Computed values

TPSS predicts that rock-salt scandium monosulfide has a DOS near E_F (about ±0.2 eV) of 0.521 states/eV per atom and an avg. Fermi velocity v_F of 7.380 10⁵ m/s. DFT-r2SCAN gives hexagonal YAuSn (P6_3mc) a DOS near E_F (about ±0.2 eV) of 0.114 states/eV per atom.